DFT results

Q: What does HSE06 hybrid DFT give for CoNiPtSc<sub>3</sub> [I4/mmm] (remark: doubtful)?
A: The formation energy is -0.9 eV per atom.

Q: What does HSE06+D3(BJ) give for Hf<sub>2</sub>S<sub>2</sub>Se<sub>4</sub>Zr [C2/m] ((001) plane strained biaxially by -3%, remaining dimensions unchanged) (remark: without LO-TO splitting)?
A: The highest zone-center phonon frequency is 336 cm⁻¹.

Task: estimate the GGA-PBEsol result for CuGaO<sub>6</sub>W<sub>2</sub> [R3] (biaxially strained by -0.8% in the (0001) plane).
Answer: lowest optical phonon at the zone centre (negative if imaginary) -145.6 cm⁻¹

Q: What does r2SCAN meta-GGA give for CaHfK<sub>2</sub>S<sub>4</sub> [P2/m]?
A: The hole mass (harmonic mean over directions) is 0.605 m_e.

Q: What does SCAN0 give for ClISr [Pnma]?
A: The theoretical smallest direct gap is 5.803 eV.

Q: What does GGA-PBEsol give for Cd<sub>2</sub>Pb<sub>2</sub>S<sub>3</sub>Te [Pm] ([010] axis strained uniaxially by +3%) (remark: without LO-TO splitting)?
A: The highest zone-center phonon frequency is 289 cm⁻¹.

Task: estimate the GGA-PBEsol result for In<sub>2</sub>N<sub>6</sub>Sc<sub>3</sub>Y [Amm2].
Answer: volume 12 Å³ per atom

Task: estimate the rVV10 result for Ca2CdI6 [C2/m].
Answer: theoretical band gap 2.0 eV

Task: estimate the DFT-LDA result for Ba<sub>3</sub>Sr [I4/mmm].
Answer: formation energy 0.0 eV per atom

Task: estimate the HSE06 hybrid DFT result for H<sub>6</sub>NaRuY [F-43m] (biaxially strained by -2.4% in the (111) plane).
Answer: theoretical smallest direct gap 4.032 eV

Q: What does PET-MAD-S 1.6 (machine-learned potential) give for RbHgBiF6 [P312]?
A: The formation energy is -2.3 eV per atom.

Task: estimate the SG4 result for NbW<sub>4</sub> [I4/m].
Answer: volume 16 Å³ per atom